Computed values

1. V6AuSb (Pm-3, no. 200): r²SCAN calculated energy band gap 0.00 eV
2. Sc2AuZn2 (I4mm, no. 107): r²SCAN calculated energy band gap 0.00 eV